crystal & symmetry & system & method & calculated largest eigenvalue gap in the neighborhood of the Fermi level [eV] & calculated E_LUMO − E_HOMO [eV] & experiment \\
\hline
SiGe & P1 & neutral interstitial oxygen atom (O(i)), 32-atom cell & GFN1-xTB (tight binding) & 0.314 & 0.314 & Si0.5Ge0.5 (alloy, amorphous): optical gap = 1.43 eV (film, hydrogenated a-Si,Ge:H, about 50 at.% Ge, magnetron sputtered, Tauc plot) \\
GeAsSe & - & neutral selenium vacancy (V(Se)) in a sheet, 24-atom cell & r2SCAN meta-GGA & 1.516 & 1.516 & - \\
HfBaO2S & P4mm & - & GGA-PBE & 2.985 & 2.985 & - \\
lanthanum yttrium oxide & P3m1 & - & HSE06 hybrid DFT & 5.601 & 5.601 & - \\
GaTe & - & sheet & HSE06 hybrid DFT & 2.329 & 2.329 & - \\
GeSi2N4 & Pm & - & DFT-LDA & 3.501 & 3.501 & - \\
gallium phosphide & R-3m & neutral gallium antisite on the phosphorus site (Ga(P)), under +0.75% of biaxial strain in the (0001) plane, 28-atom cell & PW91 & 0.526 & 0.000 & undoped GaP (phase not stated): band gap = 2.3 eV (indirect, approximate) \\
wurtzite GaN & P63mc & under +1% of biaxial strain in the (0001) plane & r2SCAN+D3(BJ) & 2.403 & 2.403 & unstrained GaN (2H, P63mc): band gap = 3.44 eV (direct) \\